Simulation summary

* SrNiF$_{6}$ (space group R-3m): r²SCAN+U net spin moment 0.0 μB/atom
* Li$_{2}$TlBi$_{3}$F$_{16}$ (space group P-4): r2SCAN formation energy from the elements -2.4 eV per atom
* Ba2Al2GeSi (space group Pmm2): linear response in PBEsol λ 1.09
* Li$_{2}$Cu$_{2}$CoO$_{5}$ (space group C2/m): r²SCAN+U volume per atom 8 Å3/atom